| compound | symmetry | case | theory | remark | result |
|---|---|---|---|---|---|
| Σ9 (111)/(-1-15)[1-10] asymmetric tilt grain boundary in rock-salt TiN | - | - | r²SCAN | not checked against measurements; a lower structure may exist | GB energy 2.459 J m⁻²; grain boundary excess volume per unit area 0.52 Å |
| B in place of Ga at the 180° domain wall on (21-30) in wurtzite GaN | - | an IDB* with a kink every 2½ cells, whose step moves those kinks, charge 0, one defect per 87 Å² of wall | HSE06 on r2SCAN+rVV10 geometries | not checked against measurements | Ea for the wall step through the defect, easier direction 0.999 eV; barrier to the wall stepping through the defect in the less favourable direction 1.001 eV; largest overall uphill energy for the domain wall to get past the defect, easier of the two directions 1.419 eV; overall barrier to wall passage through the defect, higher-barrier direction 1.419 eV; clean-wall barrier for an equal wall area 1.137 eV |
| a-HfO2 with an OH site density of 6.7 sites/nm² | - | reaction toluidine → toluidine* (which only swaps a proton with the surface; toluidine = p-toluidine), 1.19 nm² cell, gas at 10 Pa | transition-state theory on r2SCAN+rVV10 | this method missed its lab check on sticking probabilities; one patch of a glass that a learned potential made; other bonds change too; the product can fall back, so it assumes a further step that takes 1 s; the step only swaps a proton, and leaves the molecule whole | log10 of the site-normalised net rate (s⁻¹) at 150 °C, parallel reactions not considered -0.7; log10 of the site-normalised net rate (s⁻¹) at 250 °C, parallel reactions not considered -0.9; log10 of the site-normalised net rate (s⁻¹) at 350 °C, parallel reactions not considered -3.0; log10 of the site-normalised net rate (s⁻¹) at 450 °C, parallel reactions not considered -4.6 |
| tetragonal polymorph of ZrO2 (P42/nmc) with 3.12% of its cation sites taken by Sc and 3.12% by V | - | stress-free, one quasi-random Zr30ScVO64 cell | PBEsol | not checked against measurements | shortest cell edge in the pseudocubic setting 5.068 Å; bpc (apc ≤ bpc ≤ cpc) 5.069 Å; longest cell edge in the pseudocubic setting 5.168 Å |
| bare RuAl(110) surface | - | surface Al atom (bonded to 6 Ru and 4 Al, and to O of the adsorbate; 0.2 Å below the adsorbate-free surface's top heavy atom) beside intact adsorbed WOCl4, coverage 1.00 per nm² | PBEsol ΔSCF on r2SCAN+rVV10 geometries | its lab check passed, but had no case like this; at best metastable, as a reacted form is lower | Al 2p3/2 binding energy shift relative to the substrate peak 0.41 eV |
| free pair of neutral molybdenum and iodine atoms | - | lowest electronic state found, head-on collision, by centre-of-mass energy | scalar-relativistic r2SCAN | not checked against measurements | minimum internuclear distance at a collision energy of 1000 eV 0.710 Å; minimum internuclear distance at a collision energy of 3000 eV 0.509 Å |
| (100)-oriented Si0.5Ge0.5 in the 2×1 dimer reconstruction with one chemisorbed H at every dimer atom | - | F atom (in F2Si; bonded to Si; one of 2 alike) of reacted SiF2 (inserted into a surface Ge-Si bond), coverage 0.82 per nm² | r2SCAN ΔSCF on r2SCAN+rVV10 geometries | its lab check passed, but had no case like this; one random arrangement of the alloy; other products may be lower | binding energy Eb of the fluorine 1s level with respect to the vacuum level of the surface without adsorbates (calibrated to one measured line) 690.77 eV |
| alpha-quartz SiO2 | P3221 | vacancy of O, charge +1, spin 1/2, about C1 symmetry, nucleus: Si with 4 O at 1.58 to 1.82 Å, part of the defect, 4.45 Å from the atom with the most spin | DD-PBE0 on HSE06 geometries | this charge is never the stable one | atomic spin population (Voronoi partitioning) 0.001 electrons |
| bixbyite In2O3 | - | substitutional iron on the indium site, in its lowest form at each charge | DD-r2SCAN | the supercell may bias an open shell's anisotropy; not checked against measurements | lowest (most negative or least positive) strain derivative of the formation energy among defect orientations, (001) biaxial tension, q = 0 72 meV/%; maximum dE_f/dε over defect orientations for biaxial tensile strain in the (001) plane, charge state 0 78 meV/%; rate of change of the formation energy with uniaxial-stress tensile strain along [110], q = 0, lowest value over orientations 16 meV/%; strain sensitivity of the defect formation energy under [110] uniaxial tensile stress, signed maximum over orientations (q = 0) 33 meV/% |
| diamond cubic Si | Fd-3m | B on Si's site next to interstitial C, charge 0, spin 1/2, about C2v symmetry, nucleus: Si with 1 C at 1.87 Å and 3 Si at 2.34 to 2.44 Å, 1.87 Å from the atom with the most spin, mean of 2 alike | DD-PBE0 on HSE06 geometries | - | atomic spin population (Voronoi partitioning) 0.013 electrons |
| AlCl3 on the pristine bixbyite Y2O3 (111) surface | - | coverage 0.52 per nm², intact | RPBE-D3//r2SCAN+rVV10 | not checked against measurements; at best metastable, as a reacted form is lower in r2SCAN+rVV10 | ΔE_ads relative to ½ Al2Cl6(g) -3.02 eV |
| polar orthorhombic (Pca21) Hf0.5Zr0.5O2 with Be on 3.12% of the cation sites and compensating vacancies on 1.56% of the O sites | - | stress-free, one quasi-random Zr16Hf15BeO63 cell, single domain, axis 1 the long one and 3 along the polarization as counted from fluorite | LDA | not checked against measurements | C11 385 GPa; C22 385 GPa; C33 371 GPa; C23 127 GPa; C13 122 GPa; C12 155 GPa |
| In-Zn-O in the amorphous phase (In:Zn at. ratio 5:1) | - | In atom (bonded to 5 O and 1 H; to 5 O without the defect; 2.02 Å from the defect) at interstitial H (charge -1; as H on metal; nearest metals In at 2.0 Å, In at 2.0 Å, In at 2.7 Å, In at 3.1 Å and In at 3.2 Å) | LAK on r2SCAN geometries | such values missed their lab check, which had only other elements; a learned potential made the glass; usually not the lowest form at this charge; includes a lasting rearrangement of the glass | ¹¹⁵In C_Q 89 MHz |
| clean amorphous InGaZnO4 | - | Al atom (bonded to 3 Cl, and to 2 O of the surface) of intact adsorbed AlCl3, coverage 0.86 per nm² | r2SCAN on r2SCAN+rVV10 geometries | one small patch, and a learned potential made the glass | ground-state QTAIM charge of Al 2.44 e; Bader atomic charge q(Al) in the core-hole final state, hole charge counted 2.65 e; screening electrons gained by the adsorbate with the core hole (Bader count, which overstates charge transfer) 0.32 |
| conversion of adsorbed CH3C(O)CHC(CH2)O and adsorbed oxygen into adsorbed CH2C(O)CHC(CH2)O and adsorbed OH on Rh(211) | - | - | r2SCAN+rVV10//rev-vdW-DF2 | not checked against measurements; the slab's lower magnetic state isn't used | ΔrE for separately adsorbed species -0.51 eV |
| (benzene)(1,3-cyclohexadiene)ruthenium adsorbed on bare Cu2O(111) | - | coverage 0.81 per nm², intact | r2SCAN+rVV10 | not checked against measurements; partly dissociated, with a bond stretched by over 18% | adsorption energy (negative if bound) -1.54 eV |
| BaPdAs | P-6m2 | r2SCAN structure | r2SCAN+SOC + Boltzmann transport with a constant mean free path | the same calculation in r2SCAN missed its lab check; without dispersion, so weakly bound layers or chains may lie too far apart; so anisotropic that a polycrystal's value can lie far from the mean | ordinary Hall effect (OHE) coefficient in a weak a-axis magnetic field at 295 K (negative for electrons) 8.27 ×10⁻¹⁰ m³/C; low-field ordinary Hall coefficient RH at 295 K for B ∥ c 5.23 ×10⁻¹⁰ m³/C; ordinary Hall effect (OHE) coefficient averaged over orientations at 295 K (weak field, negative for electrons) 7.26 ×10⁻¹⁰ m³/C |
| gaseous Co(allyl) | - | name: (allyl)cobalt | binary-encounter-Bethe (BEB) theory on Hartree-Fock orbitals with an ωB97M-V threshold | not checked against measurements; its ionization threshold is unsure; Hartree-Fock's electronic state may differ from DFT's | total ionisation cross section σ_ion for 50 eV electrons 10.6 Å²; total ionisation cross section σ_ion for 70 eV electrons 11.2 Å²; total ionisation cross section σ_ion for 100 eV electrons 11.1 Å²; total ionisation cross section σ_ion for 200 eV electrons 9.30 Å²; total ionisation cross section σ_ion for 500 eV electrons 5.82 Å²; total ionisation cross section σ_ion for 1000 eV electrons 3.65 Å² |
| Si dangling bond (backed by two Si and one O) with P in place of the Si near the interface of Al2O3 on Si(001) | - | 0.6 Å into the Si from interface 1, the upper (001) face of Si against Al2O3 | HISS | one site in one model; the defect moves or rebonds away from this site; the same calculation in HSE06 missed its lab check | thermodynamic transition level ε(-1/-2) relative to the Si valence band maximum 0.99 eV |
| one Bi atom on free-standing monolayer 1H-WSe2 with one W vacancy | - | where it lands from below | r2SCAN+rVV10 | this method missed its lab check | height relative to the layer mid-plane (negative below) -2.84 Å |
| the reaction 1/2 [RuCl2(CO)3]2(g) + SiH4(g) → Ru(s) + SiCl2(g) + 3 CO(g) + 2 H2(g) | - | - | ωB97M-V with measured sublimation enthalpies | this method missed its lab check | ΔH_rxn(298 K) 1.60 eV |
| (bis(trimethylsilyl)amido)diethylindium adsorbed on bare Cu(111) | - | coverage 0.67 per nm², intact | vdW-DF2 | the same calculation in r2SCAN+rVV10 missed its lab check | adsorption energy (negative if bound) -0.76 eV |
| H-precovered GaN(0001), reaction site excepted | - | reaction OH* + H* → H2O(g) (recombinative desorption) at two neighbouring top atoms (Ga-OH and Ga-H), H on three top atoms in four, 1.05 nm² cell | transition-state theory on ωB97M-V//r2SCAN+rVV10 | r2SCAN+rVV10 missed its lab check on barriers; the products lie above the transition state | log k (base 10, s⁻¹), 700 °C 3.3; log k (base 10, s⁻¹), 900 °C 4.9; log k (base 10, s⁻¹), 1100 °C 6.1 |
| otherwise H-covered Si0.25Ge0.75(001)-2×1 | - | reaction Si2H6(g) → SiH3* + SiH3* (dissociative adsorption) at the two atoms of one dimer (bare Si and bare Si), 2.51 nm² cell | rev-vdW-DF2//r2SCAN+rVV10 | r2SCAN+rVV10 missed its lab check on barriers; one random arrangement of the alloy | Ea from the adsorbed state 0.56 eV; ΔETS with reactants at infinite separation as reference 0.16 eV; energy barrier of the reverse step 2.55 eV; Ea,overall (largest energy increase from any state to a later one) 0.56 eV |